DFT results

* melt-quenched amorphous Hf0.42Al0.22La0.19Zr0.17Ox: r2SCAN+rVV10 (remark: a learned potential made the glass) phonon heat capacity Cv(100 K) in the harmonic approximation 0.141 J/(g K), phonon heat capacity Cv(150 K) in the harmonic approximation 0.213 J/(g K), phonon heat capacity Cv(200 K) in the harmonic approximation 0.271 J/(g K), phonon heat capacity Cv(250 K) in the harmonic approximation 0.314 J/(g K), phonon heat capacity Cv(300 K) in the harmonic approximation 0.345 J/(g K), phonon heat capacity Cv(400 K) in the harmonic approximation 0.386 J/(g K)
* a-Zn₀.₇₇In₀.₁₃Si₀.₁O₁.₁₆₅: r2SCAN+rVV10 (remark: a learned potential made the glass) phonon heat capacity Cv(100 K) in the harmonic approximation 0.228 J/(g K), phonon heat capacity Cv(150 K) in the harmonic approximation 0.322 J/(g K), phonon heat capacity Cv(200 K) in the harmonic approximation 0.393 J/(g K), phonon heat capacity Cv(250 K) in the harmonic approximation 0.445 J/(g K), phonon heat capacity Cv(300 K) in the harmonic approximation 0.484 J/(g K), phonon heat capacity Cv(400 K) in the harmonic approximation 0.532 J/(g K)